First-principles data

the reaction B2* → 2 B* on Si-terminated MnP-type RhSi(011) (axes b < a < c) was studied in rev-vdW-DF2 (remark: the saddle has no imaginary mode on a rigid slab), where its TS bond distance of the cleaving B–B bond equals 2.61 Å, its net adsorbate charge at the transition state from Bader analysis equals -0.95 e and its ZPE difference between transition state and initial state equals -0.03 eV.
Within DFT-PBEsol, TiO2 in the rutile structure with Bi on 2 of the Ti sites and 1 O site left vacant in 16 formula units (lowest-energy arrangement identified, zero stress, space group Cm (No. 8), axes of the ideal rutile cell with a ≤ b) (remark: the same calculation in PBEsol on the r2SCAN+rVV10 structure missed its lab check; the rutile cell can't hold a distortion that may lower it) is found to have an ion-clamped dielectric constant in the a direction of 7.12, a bb component of the electronic dielectric tensor of 7.12 and a high-frequency dielectric constant along c of 8.21.
A freestanding NW (wire axis ∥ [100], D = 0.59 nm) of TiN in No. 225 (wire stoichiometry Ti6N6, 12 atoms in the 1D unit cell) was studied in RPBE on rescaled r2SCAN geometries (remark: not checked against measurements), where its energy per atom relative to the bulk crystal at 0 K equals 0.608 eV per atom and its excess energy per unit nominal surface area at 0 K equals 1.47 J/m².
Within PBEsol ΔSCF on r2SCAN+rVV10 geometries, a Ga atom (bonded to 3 Cl, and to Si of the surface) of intact adsorbed GaCl3 on bare Si(100), with buckled dimers (p(2×2)) (coverage 0.85 per nm²) (remark: its lab check passed, but had no case like this; partly dissociated, with a bond stretched by over 18%; its calibration, in a metal, may not carry over; at best metastable, as a reacted form is lower; less sure, as electrons probably drifted into a level that the hole pulls down) is found to have a Ga 2p3/2 binding energy (referenced to the vacuum level of the adsorbate-free surface, calibrated to one measured line) of 1123.05 eV.
Mo(CO)6 adsorbed on a full inhibitor layer of 1,2,4-triazole (bound by triazole + OH* → C2H2N3* + H2O; 2.7 per nm²) on a-Al2O3 with a surface OH coverage of 7.2 per nm² (simulation cell cross-section 1.11 nm²) was studied in rev-vdW-DF2//r2SCAN+rVV10 (remark: not checked against measurements; one patch of a glass that a learned potential made; the slab has a lower form), where its energy change on adsorption of the intact molecule (negative if bound) equals -0.64 eV.
the CH3CN adsorbate on Co(0001) was studied in rev-vdW-DF2 (remark: this method missed its lab check), where its adsorption energy ΔE_ads (exothermic negative) equals -1.78 eV and its formation energy referenced to gas-phase CH4, NH3 and H2 equals 1.62 eV.
Within HISS, ordinary oxygen site in the vicinity of the interface of amorphous SiO2 on amorphous InGaZnO4, model #2 (4.2 Å into the amorphous InGaZnO4 from interface 1, total charge +1, reaction: O-H → H on another O, sought towards the channel's middle) (remark: one path at one site in one model; an end point may not be fully relaxed; more than one step, with one saddle converged; not checked against measurements) is found to have a barrier for the forward reaction of 0.41 eV and a reverse energy barrier of 1.18 eV.
Within DLPNO-CCSD(T)/CBS//B3LYP-D4 plus ωB97M-V/SMD solvation, the aqueous SiH3-NHSiH3 + H3O⁺ reaction (acid hydrolysis of the Si–N bond, cluster model of hydrogen-rich nitride or polysilazane) (3 extra explicit H2O, [etchant] = 1 M, associative pathway) (remark: this method missed its lab check) is found to have a Gibbs free energy of the reactant complex relative to the separated reactants at 25 °C of 30.0 kJ mol⁻¹, a Gibbs free energy of the intermediate (adduct) relative to the separated reactants at 25 °C of 12.5 kJ mol⁻¹ and a G(product complex) − G(separated reactants) at 25 °C of -26.6 kJ mol⁻¹.
Within r2SCAN+rVV10, HfO2 (Pca2₁) doped with Zr at 50% of the cation sublattice (σ = 0, Hf16Zr16O64 SQS (one configuration), lowest path found for P reversal of 32 f.u., no constraint on the path) (remark: not checked against measurements) is found to have a switching barrier Eb of 56.8 meV per formula unit.
Zn and Ti co-doped wurtzite AlN (16.7% and 16.7% of cation sites, respectively) ((0001) film, 0% epitaxial strain, one Al32Zn8Ti8N48 SQS supercell) was studied in r2SCAN+rVV10 (remark: not checked against measurements), where its a-axis lattice parameter equals 3.164 Å and its lattice parameter c equals 5.029 Å.
Within DFT-r2SCAN, an In atom (bonded to 4 O and 1 H; to 6 O without the defect; 1.98 Å from the defect) at an O vacancy holding one H (charge -1; as H on metal; the missing O was bonded to 2 In, 1 Ga and 1 Zn; nearest metals Zn at 1.8 Å, In at 1.8 Å, Ga at 1.9 Å, In at 2.7 Å and Ga at 3.3 Å) in InGaZnO4 (amorphous, quench rate = 270 K/ps) (remark: not checked against measurements; a learned potential made the glass; it may ionize in a larger cell; metals trap two of the electrons, and in HSE06 such forms are almost never as stable as charge +1; includes a lasting rearrangement of the glass; without the cell's charged background, about 0.2 eV higher per unit of positive charge; with the core hole its sign may differ) is found to have an initial-state chemical shift of the In 1s binding energy from its mean in the defect-free film of 0.33 eV and an initial-state In 1s core-level shift (CLS) from the same atom's binding energy in the pristine structure of 0.04 eV.
Within r2SCAN+rVV10, a wurtzite Al0.67Sc0.33N(0001) film sandwiched between two Pt(111) electrodes under short-circuit boundary conditions (8 cation planes thick, ordered alloy with zigzag chains of the rarer cation, fcc Pt strained to fit the film, abrupt single-domain model, with 1/3 H added for each outermost cation at its top interface, at the bottom electrode) (remark: this method missed its lab check; includes any change in the interface's bonding) is found to have a change in electron barrier height on polarisation reversal (pointing away from the electrode minus towards it) of -0.30 eV, an n-type Schottky barrier shift for P away from the electrode relative to P toward it, rescaled to a thick ferroelectric layer of -0.29 eV and an effective screening length of the metal–ferroelectric interface of -0.012 Å.
Within r2SCAN-D4//ωB97X-D3(BJ), the gas-phase dissociative ionization e⁻ + ZrCp2Me2 → ZrCp2Me⁺ + CH3 + 2 e⁻ (remark: not checked against measurements) is found to have a thermochemical reaction threshold ΔE(0 K) of 8.17 eV.
A Si atom (in Cl5Si2; bonded to 3 Cl and Si) of the adsorbed product of the step N-H* + Si2Cl6 → N-Si(SiCl3)Cl2* + HCl (SiCl3 = trichlorosilyl) on β-Si3N4(0001) with 6.0 NH2 and 6.0 NH per nm² (coverage 0.67 per nm²) was studied in HSE06 ΔSCF on r2SCAN+rVV10 geometries (remark: not checked against measurements; the product may have lower forms), where its Si 2p3/2 core-level shift (CLS) from the line of Si with bonds to 3 Cl and to Si in gas-phase Si2Cl6 equals -1.75 eV.
monoclinic (P21/c) Hf0.5Zr0.5O2 with Al on 3.12% of the cation sites, Y on 3.12% of the cation sites and compensating vacancies on 1.56% of the O sites (stress-free, one quasi-random Hf15Zr15AlYO63 cell) was studied in r2SCAN+rVV10 (remark: not checked against measurements), where its B_VRH equals 184 GPa and its Hill-averaged shear modulus equals 97 GPa.
BaPb3 in R-3m (r2SCAN structure) was studied in r2SCAN + Boltzmann transport with a constant mean free path (remark: this method missed its lab check; the bands' parts of the mean Hall coefficient nearly cancel, so unequal scattering could change even its sign; so anisotropic that a polycrystal's value can lie far from the mean), where its ordinary Hall coefficient R0 at 295 K in a weak field parallel to a (negative for electron-like carriers) equals 4.15 ×10⁻¹⁰ m³/C, its low-field ordinary Hall coeff. (295 K, B ∥ c, n-type negative) equals 6.61 ×10⁻¹⁰ m³/C and its orientation-averaged normal Hall coefficient at 295 K (low field, negative for n-type conduction) equals 4.97 ×10⁻¹⁰ m³/C.
A vacant Ga site adjacent to interstitial H in beta-Ga2O3 (charge -1, spin 1/2, on the Ga site with 4 O at a mean 1.84 Å, about Cs symmetry, nucleus: O with 2 Ga at 1.98 Å, with the most spin) was studied in DFT-HSE06, where its isotropic ¹⁷O hyperfine constant A_iso equals -47.1 MHz, its ¹⁷O axial hyperfine parameter b with A∥ = a + 2b equals -135 MHz, its ¹⁷O CQ equals -14.7 MHz, its asymmetry parameter η equals 0.31, its spin-up minus spin-down electron count in the atom's Voronoi cell equals 0.932 electrons and its integrated s spin density inside the atomic PAW sphere equals 0.013 electrons.
solid BiCl3 (molecular crystal, space group Pnma) was studied in PBE0-D4//rev-vdW-DF2 (remark: the same calculation in rev-vdW-DF2 missed its lab check on differences between like compounds; melting and decomposition are ignored; the crystal's bond lengths may be wrong, to judge by measurements; the molecule's bonding changes as it leaves the crystal), where its vapour pressure at 25 °C expressed as log₁₀(p/Pa) equals -7.0, its vapour pressure at 175 °C expressed as log₁₀(p/Pa) equals 0.3, its vapour pressure at 225 °C expressed as log₁₀(p/Pa) equals 1.7, its vapour pressure at 275 °C expressed as log₁₀(p/Pa) equals 2.8 and its T_sub at a vapor pressure of 1 Torr equals 517 K.
A substitutional Sb impurity at the N site in AlN (global-minimum configuration found for each charge state) was studied in DFT-HSE06 (remark: not checked against measurements), where its P_min (q = +1, EF at VBM), lowest principal value of the elastic dipole tensor Pij (P > 0 for expansion) equals 28.0 eV, its middle of the three eigenvalues of the elastic dipole P, charge state q = +1, Fermi level pinned at the VBM, P > 0 for expansion equals 30.4 eV and its largest principal elastic dipole component, q = +1, Fermi level referenced to and set at the VBM (positive sign for lattice dilation) equals 30.4 eV.
the tetragonal polymorph of ZrO2 (P42/nmc) (film constrained in plane to the (001) net of the polar phase, biaxially strained by +1%, in its own energetically favored orientation) was studied in r2SCAN+rVV10, where its effective coordination of Zr atoms equals 6.1, its mean bond distance of Zr to its bonded neighbours equals 2.144 Å, its effective coordination of O atoms equals 3.1 and its mean bond distance of O to its bonded neighbours equals 2.144 Å.
An O atom (in C9H21O6Ti; bonded to C and O; accepting an H bond from O) of the adsorbed product of the step O-Ti(OiPr)3* + O3 → O-Ti(OiPr)2(OCMe2-OOOH)* (earlier: Ti(OiPr)4 binds at O-H and loses OiPr as iPrOH) on hydroxylated (001) surface of anatase TiO2 with 4.7 terminal OH groups per nm² (adsorbed at an areal density of 0.78/nm²) was studied in r2SCAN ΔSCF on r2SCAN+rVV10 geometries (remark: its lab check passed, but had no case like this; the real surface's full reconstruction is left out; the product may have lower forms), where its O 1s binding energy (referenced to the vacuum level of the adsorbate-free surface, calibrated to one measured line) equals 538.22 eV, its O 1s core-level shift with respect to the substrate line equals 2.57 eV, its initial-state component of the O 1s binding energy shift with respect to the substrate line equals 1.47 eV and its relaxation contribution to the O 1s chemical shift with respect to the substrate peak equals 1.10 eV.
A Ga atom (bonded to 4 O at 1.84 to 1.88 Å) in amorphous In-Ga-Zn-O (In:Ga:Zn = 3:1:2) (defect-free quenched configuration #3) was studied in HSE06 on r2SCAN geometries (remark: such values missed their lab check; a learned potential made the glass), where its C_Q (e²qQ/h) of ⁷¹Ga equals 14.9 MHz.
Within transition-state theory on optB88-vdW//r2SCAN+rVV10, the reaction iPrOH → OiPr* + H* (by O-H scission; iPrOH = isopropanol) on bare Mo(110) (1.12 nm² cell, gas at 10 Pa) (remark: r2SCAN+rVV10 missed its lab check on sticking probabilities) is found to have an Arrhenius activation energy Ea with the adsorbed state as initial state, T = 250 °C of 0.15 eV, a common logarithm of the forward reaction rate coefficient (per second, from the adsorbed state) at 250 °C of 11.5, a log10(k_rev/s⁻¹) at 250 °C of -4.0 and a log10 of the reactive uptake coefficient at 250 °C of 0.0.
Within transition-state theory on optB88-vdW//r2SCAN+rVV10, the reaction [CO2]H* + RuO4 → [CO2]ORuO2(OH)* at a full inhibitor layer of HCOOH (bound by HCOOH + OH* → CHO2* + H2O; 4.1 per nm²) on a-SiO2 with a surface OH coverage of 4.1 per nm² (1.45 nm² supercell, gas pressure 10 Pa) (remark: not checked against measurements; an unconfirmed saddle; one patch of a glass that a learned potential made; the slab has a lower form; with estimated vibrations) is found to have an Arrhenius activation energy Ea with the adsorbed state as initial state, T = 250 °C of 0.76 eV, a common logarithm of the forward reaction rate coefficient (per second, from the adsorbed state) at 250 °C of 3.7, a log10(k_rev/s⁻¹) at 250 °C of -7.6 and a log10 of the reactive uptake coefficient at 250 °C of -5.6.